Compound, Space group, Theory, Minimum pair distance r_min (H atoms omitted) [Å]
GeSi3, P2/m, DFT-PBE, 2.344
GeSi₄, "C2/m, #12", DFT-PBE, 2.369
Ge2Si, C2/c, DFT-r2SCAN, 2.359
SnSi₃, "C2/m, #12", DFT-r2SCAN, 2.350
SiGe, "C2/c, #15", DFT-PBEsol, 2.353